Computed values

formula & space group & system & method & remark & DOS within ~0.4 eV of EF [states/eV per atom] \\
\hline
ordered Sn₀.₁₂₅Ge₀.₈₇₅ & R3m, No. 160 & antimony dopant on a germanium site (Sb_Ge) (site 6 of 7), substitution level 1/28 & DFT-PBEsol & doubtful & 0.134 \\